B2GP-PLYP-D3(BJ)//ωB97X-D3(BJ) predicts that the gas-phase dissociation AcOnBu → CH3C(O)OCH2 + nPr (parent molecule: butyl acetate) (remark: not checked against measurements; a structure keeps a stray imaginary mode) has a BDE at 0 K of 3.66 eV.
r2SCAN+rVV10 gives tricarbonyl(1,3-cyclohexadiene)ruthenium adsorbed on bare W(110) (coverage 0.88 per nm², intact) (remark: this method missed its lab check; at best metastable, as a reacted form is lower in r2SCAN+rVV10) an adsorption energy E_ads (negative = exothermic) of -5.76 eV.